Computed values

We ran DFT (PBEsol) on HfMoSn2S8 (C2/m) (+1.6% biaxial strain in the (001) plane) and found that its electronic density of states near the Fermi level (within about 0.4 eV) is 0.462 states/eV per atom, its strain-induced change in total energy is 2.817 meV/atom and its average in-plane stress (σxx + σyy)/2 (tensile > 0) is 1.301 GPa. When rhombohedral HfO3 (R-3m) is calculated with r2SCAN meta-GGA, the ρ_calc is 5.576 g/cm3, the average nearest-neighbor distance is 2.044 angstrom, the lattice parameter a is 5.499 angstrom, the unit cell dimension c is 7.727 angstrom and the mean distance between the hafnium site and the 6 closest atoms is 2.044 angstrom. We ran r2SCAN meta-GGA on BaCa2Zn2MgCd (R3m) and found that its compression modulus is 24 GPa. When MnCoF6 (R-3) is calculated with DFT (PBEsol) (remark: doubtful), the orientationally averaged effective hole mass (harmonic average) is 2.827 m_e.